{"compound": "the reaction CCHCHC(C)C* → CCHCHCC* + C* on Ru(0001)", "method": "RPBE//rev-vdW-DF2", "forward barrier E_a,fwd, referenced to the adsorbed reactant [eV]": 0.97}
{"compound": "the reaction Mo(CH2CHCH2)Cp(CO)* → Mo(CH2CHCH2)(Cp)* + CO* on Mo(111)", "method": "RPBE//rev-vdW-DF2", "remark": "the top lies below the separated reactants or products", "forward barrier E_a,fwd, referenced to the adsorbed reactant [eV]": -0.01}